Calculated properties

Within WC, Ir2PtNiSi4 in Pm, #6 is found to have a N(E) within ~0.2 eV of EF of 0.198 states/eV per atom.
Within PBEsol, CoAl4 in I4/m (+1.6% uniaxial strain along [001]) is found to have a N(E) within ~0.2 eV of EF of 0.475 states/eV per atom, a strain energy per atom of 1.654 meV atom⁻¹ and a longitudinal stress in uniaxial tension (+) or compression (−) of 2.371 GPa.
HfNbTi2Si4 in Pmmm, #47 was studied in LAK, where its N(E) within ~0.2 eV of EF equals 0.497 states/eV per atom.
Within LDA, Co3PdSi4 in R3, #146 (P = 4 GPa) is found to have a N(E) within ~0.2 eV of EF of 0.412 states/eV per atom.
PdNi3GeSi3 in Pm was studied in PW91, where its N(E) within ~0.2 eV of EF equals 0.317 states/eV per atom.
ReWS2Se2 in P3m1 (at 4.5 GPa) was studied in rev-vdW-DF2, where its N(E) within ~0.2 eV of EF equals 0.419 states/eV per atom.
potassium hexachlorotantalate(IV) in Fm-3m, #225 was studied in TPSS, where its N(E) within ~0.2 eV of EF equals 0.805 states/eV per atom.
TiTaSi4 in F222 (-4.5% biaxial strain in the (001) plane, other dimensions held) was studied in PBE, where its N(E) within ~0.2 eV of EF equals 0.281 states/eV per atom, its strain energy per atom equals 81.30 meV atom⁻¹ and its average in-plane normal stress (+ tensile, − compressive) equals -22.16 GPa.
Within r2SCAN, beta-Ni3Sb is found to have a N(E) within ~0.2 eV of EF of 0.654 states/eV per atom and a Fermi-surface average of vF of 5.291 10⁵ m/s.
Within PBEsol, TiTaC2 in R-3m, #166 (uniaxial strain ∥ [0001]: +2%, transverse dimensions constant) is found to have a N(E) within ~0.2 eV of EF of 0.304 states/eV per atom, a Fermi-surface average of vF of 6.686 10⁵ m/s, a strain energy per atom of 6.866 meV atom⁻¹ and a longitudinal stress in uniaxial tension (+) or compression (−) of 10.57 GPa.
Within PBEsol, Ta2CrN3 in P-6m2 (at 4 GPa) (remark: doubtful) is found to have a N(E) within ~0.2 eV of EF of 0.443 states/eV per atom.
KCuVN2 in P-4m2 (-1.5% biaxial strain in the (001) plane) was studied in LDA, where its N(E) within ~0.2 eV of EF equals 0.474 states/eV per atom.
Within rev-vdW-DF2, Ge2InGaTe5 in P3m1, #156 is found to have a N(E) within ~0.2 eV of EF of 0.339 states/eV per atom.
CeLaFe2Pb2 in P4mm, #99 was studied in PW91 (remark: doubtful), where its N(E) within ~0.2 eV of EF equals 1.811 states/eV per atom, its spin polarization ratio near the Fermi energy equals -49.57 % and its largest single-site spin moment (m_max) equals 1.875 μ_B.
NiCu2Zn in P4/mmm, #123 (under biaxial strain of +1% in the (001) plane) was studied in PBEsol, where its N(E) within ~0.2 eV of EF equals 0.281 states/eV per atom, its Fermi-surface average of vF equals 6.462 10⁵ m/s, its strain energy per atom equals 1.315 meV atom⁻¹ and its average in-plane normal stress (+ tensile, − compressive) equals 1.860 GPa.
Within AM05, HfCoGe2Si2 in R3m, #160 (under biaxial strain of -1% in the (11-20) plane) is found to have a N(E) within ~0.2 eV of EF of 0.266 states/eV per atom, a strain energy per atom of 2.484 meV atom⁻¹ and an average in-plane normal stress (+ tensile, − compressive) of -2.532 GPa.